{"compound": "C₉H₁₁ClN₂O", "space_group": "P1̄", "method": "HSE06", "calculated smallest direct band-gap energy Eg,dir [eV]": 3.69, "calculated Eg^SOC [eV]": 3.67}
{"compound": "Nb₆ErCsBr₁₈", "space_group": "P3̄1c", "method": "HSE06", "remark": "4f levels left out", "calculated smallest direct band-gap energy Eg,dir [eV]": 1.37}
{"compound": "SnFeMgLaO₆", "space_group": "Pc", "method": "r2SCAN+U", "calculated smallest direct band-gap energy Eg,dir [eV]": 2.77, "calculated Eg^SOC [eV]": 2.74}
{"compound": "CrH₂Br₆", "space_group": "C2/c", "method": "HSE06", "calculated smallest direct band-gap energy Eg,dir [eV]": 1.65}
{"compound": "IrPdAgO₄", "space_group": "Imma", "method": "HSE06", "calculated smallest direct band-gap energy Eg,dir [eV]": 0.51}
{"compound": "HgMg₂Se₃", "space_group": "Cc", "method": "HSE06", "calculated smallest direct band-gap energy Eg,dir [eV]": 2.20, "calculated Eg^SOC [eV]": 2.08, "calculated direct band gap with SOC [eV]": 2.08}
{"compound": "NpFe4P12", "space_group": "Im-3", "method": "r²SCAN", "calculated smallest direct band-gap energy Eg,dir [eV]": 0.34, "calculated Eg^SOC [eV]": 0.30}
{"compound": "Sr2MoO5", "space_group": "C2/m", "method": "HSE06", "calculated smallest direct band-gap energy Eg,dir [eV]": 3.71, "calculated Eg^SOC [eV]": 3.71}
{"compound": "Fe₂FrCl₆", "space_group": "C2", "method": "HSE06", "calculated smallest direct band-gap energy Eg,dir [eV]": 1.82, "calculated Eg^SOC [eV]": 1.72}
{"compound": "Cs4Sn2Te7", "space_group": "C2/c", "method": "HSE06", "calculated smallest direct band-gap energy Eg,dir [eV]": 1.94, "calculated Eg^SOC [eV]": 1.79, "calculated direct band gap with SOC [eV]": 1.79}
{"compound": "Rb2ZrSe3", "space_group": "Cmcm", "method": "HSE06", "calculated smallest direct band-gap energy Eg,dir [eV]": 2.06, "calculated Eg^SOC [eV]": 2.04}
{"compound": "SrRb₂Cl₄", "space_group": "Pbam", "method": "HSE06", "calculated smallest direct band-gap energy Eg,dir [eV]": 6.35, "calculated Eg^SOC [eV]": 6.33}
{"compound": "ThLiBr₅", "space_group": "C2/c", "method": "HSE06", "calculated smallest direct band-gap energy Eg,dir [eV]": 4.94, "calculated Eg^SOC [eV]": 4.84, "calculated direct band gap with SOC [eV]": 4.85}
{"compound": "CaCsI₂Cl", "space_group": "P4/mmm", "method": "HSE06", "calculated smallest direct band-gap energy Eg,dir [eV]": 5.28, "calculated Eg^SOC [eV]": 4.81, "calculated direct band gap with SOC [eV]": 4.93}
{"compound": "RaSi₆N₈", "space_group": "Imm2", "method": "r²SCAN", "calculated smallest direct band-gap energy Eg,dir [eV]": 4.20, "calculated Eg^SOC [eV]": 3.83}
{"compound": "AlYBaTe₄", "space_group": "P2₁/m", "method": "HSE06", "calculated smallest direct band-gap energy Eg,dir [eV]": 1.71, "calculated Eg^SOC [eV]": 1.26, "calculated direct band gap with SOC [eV]": 1.66}
{"compound": "NpRbCs₂Br₆", "space_group": "P2₁/c", "method": "HSE06", "calculated smallest direct band-gap energy Eg,dir [eV]": 3.83}
{"compound": "Nb₂Mg₃O₈", "space_group": "Cmce", "method": "HSE06", "calculated smallest direct band-gap energy Eg,dir [eV]": 6.19, "calculated Eg^SOC [eV]": 6.11}
{"compound": "Ta₂Ba₄O₉", "space_group": "C2/c", "method": "r²SCAN", "calculated smallest direct band-gap energy Eg,dir [eV]": 4.12, "calculated Eg^SOC [eV]": 3.95}
{"compound": "ordered K₀.₂₅Na₀.₇₅CdF₃", "space_group": "Im3̄", "method": "r²SCAN", "calculated smallest direct band-gap energy Eg,dir [eV]": 4.07}
{"compound": "HgAgNaBr₄", "space_group": "Imma", "method": "HSE06", "calculated smallest direct band-gap energy Eg,dir [eV]": 1.96, "calculated Eg^SOC [eV]": 1.92, "calculated direct band gap with SOC [eV]": 1.92}
{"compound": "KBr₂Cl", "space_group": "Cm", "method": "HSE06", "calculated smallest direct band-gap energy Eg,dir [eV]": 3.49, "calculated Eg^SOC [eV]": 3.02, "calculated direct band gap with SOC [eV]": 3.40}
{"compound": "AgV2O6H", "space_group": "C2/c", "method": "r²SCAN", "calculated smallest direct band-gap energy Eg,dir [eV]": 2.09}
{"compound": "ZnNdPO", "space_group": "R3̄m", "method": "GW (G₀W₀@r2SCAN)", "remark": "4f levels left out", "calculated smallest direct band-gap energy Eg,dir [eV]": 2.17, "quasiparticle residue at the top of the valence band": 0.78, "renormalisation factor Z at the conduction-band minimum": 0.80}
{"compound": "Be4TeO7", "space_group": "F-43m", "method": "HSE06", "calculated smallest direct band-gap energy Eg,dir [eV]": 3.53, "calculated Eg^SOC [eV]": 3.53, "calculated direct band gap with SOC [eV]": 3.53}
{"compound": "PdY₂BaSe₄", "space_group": "Cmcm", "method": "HSE06", "calculated smallest direct band-gap energy Eg,dir [eV]": 1.25, "calculated Eg^SOC [eV]": 1.10}
{"compound": "PaY₂Li₂S₆", "space_group": "C2/m", "method": "r²SCAN", "calculated smallest direct band-gap energy Eg,dir [eV]": 0.52, "calculated Eg^SOC [eV]": 0.36}
{"compound": "ordered Rb₀.₅K₀.₅SrBi", "space_group": "P4mm", "method": "HSE06", "calculated smallest direct band-gap energy Eg,dir [eV]": 1.27, "calculated Eg^SOC [eV]": 0.83, "calculated direct band gap with SOC [eV]": 0.83}
{"compound": "TmErF₆", "space_group": "Fm3̄m", "method": "HSE06", "remark": "4f levels left out", "calculated smallest direct band-gap energy Eg,dir [eV]": 9.28}
{"compound": "Li2NpSnCl8", "space_group": "P-1", "method": "r2SCAN+U", "calculated smallest direct band-gap energy Eg,dir [eV]": 1.36, "calculated Eg^SOC [eV]": 1.37}
{"compound": "Sr2LuSbO6", "space_group": "R-3", "method": "HSE06", "calculated smallest direct band-gap energy Eg,dir [eV]": 5.71, "calculated Eg^SOC [eV]": 5.53, "calculated direct band gap with SOC [eV]": 5.72}
{"compound": "RuCs₅O₄F₂", "space_group": "Amm2", "method": "HSE06", "calculated smallest direct band-gap energy Eg,dir [eV]": 1.79}